DFT results

crystal & theory & remark & bond cleavage energy at 0 K [eV] \\
\hline
gas-phase dissociation Ga(vinyl)3 → Ga(vinyl)2 + C2H3 & PBE0-D3(BJ)//ωB97X-D3(BJ) & not checked against measurements & 3.52 \\